Simulation summary

When PbGe2Se3 [Cmcm] is calculated with PBEsol (remark: doubtful: the cell and its end members may not have kept one structure), the mixing enthalpy with respect to P63/mmc PbSe and P63/mmc GeSe is 22.60 meV/atom.